Simulation summary

formula & space group & case & functional & remark & isotropic ⁷⁵As hyperfine coupling a [MHz] & axial ⁷⁵As hyperfine coupling b (A∥ = a + 2b) [MHz] \\
\hline
zinc-blende GaAs & F-43m & B on Ga's site next to a vacancy of Ga, charge -2, spin 1/2, about Cs symmetry, nucleus: As with 1 B at 2.16 Å and 3 Ga at 2.49 Å, 3.48 Å from the atom with the most spin & r²SCAN on HSE06 geometries & the isotropic part lacks core polarization; in a test radical the isotropic part was over 25% off the all-electron value & 68.8 & 14.9 \\